{"compound": "Ti-alloyed polar Pca2₁ ZrO2 with Ti on 12.5% of cation sites", "system": "(001) film, 0% biaxial strain, one Zr28Ti4O64 SQS", "method": "r²SCAN+rVV10", "Bader charge of Ti (average) [e]": 2.36, "Bader charge of Zr (average) [e]": 2.69, "Bader charge of O (average) [e]": -1.32}
{"compound": "Ti-alloyed polar Pca2₁ ZrO2 with Ti on 6.25% of cation sites", "system": "(111) film, -1% biaxial strain, one Zr30Ti2O64 SQS", "method": "r²SCAN+rVV10", "Bader charge of Ti (average) [e]": 2.35, "Bader charge of Zr (average) [e]": 2.69, "Bader charge of O (average) [e]": -1.33}